Calculated properties

compound	space group	system	functional	remark	total magnetic moment per atom [μB/atom]
Ti₄CoAu intermetallic	P4/mmm, tetragonal	-	DFT (PBEsol)	-	0.1
Mn4Pd5	I4/mmm	-	DFT (PBEsol)	not the ground state	1.9
barium osmium fluoride (BaOsF₆)	R3̄m, rhombohedral	-	DFT (r2SCAN)	-	0.2
Ni₂Cu intermetallic	P2/m, monoclinic	-	DFT (PBEsol)	-	0.3
rubidium titanium fluoride (Rb₂TiF₅)	P4/mmm, tetragonal	-	rMS-RPBEl	-	0.1
ordered NbMn₂Ge₀.₅Si₀.₅	P4/mmm, tetragonal	-	DFT (r2SCAN)	doubtful: it relaxed to a cell whose proportions differ from the given one's by over 8%	1.3
Y₂Ir₂Co intermetallic	Immm, orthorhombic	-	BLYP	-	0.2
Ba5Mn5O13	P4/m	-	r2SCAN+rVV10	-	0.8
chromium boride (CrB₂)	Cmmm, orthorhombic	up-down-up-down spin configuration	MGGAC	-	0.0
ZnV2O4	I41/amd	+3% biaxial strain in the (100) plane	DFT (r2SCAN)	-	0.0
ruthenium iron phosphide (RuFeP₂)	P2₁/m, monoclinic	-	SCAN+rVV10	-	0.1
Co6Al5Si	Cmmm	-	DFT (r2SCAN)	-	0.2
iron aluminum germanide (FeAlGe)	I4mm, tetragonal	-	DFT (PBEsol)	-	0.3
Ce₂AgAuSn₂ intermetallic	P3m1, trigonal	-	PBEsol+SOC	-	0.3
MnO₈Sc₂Te	Cmmm, orthorhombic	ferromagnetically ordered	hybrid DFT (HSE06)	-	0.2
copper aluminum manganese selenide (CuAl₄MnSe₈)	R3m, rhombohedral	-	DFT (r2SCAN)	-	0.3